DFT results

Formula; Theory; Remark; Adsorption energy at the most stable site, relative to the isolated atom (positive = bound) [eV]; ETS (through-sheet penetration, free atom = 0) [eV]; Energy change from an adatom on the pristine sheet to the most stable site [eV]; Energy at the through-sheet saddle point with respect to an adatom on the defect-free sheet [eV]
one Y atom on free-standing monolayer 1H-WS2 with a vacancy of one W and all its six S neighbours; HSE06+rVV10 on r2SCAN+rVV10 geometries; "the same calculation in r2SCAN+rVV10 missed its lab check; the empty opening is metastable"; 8.47; -7.82; -6.63; -5.97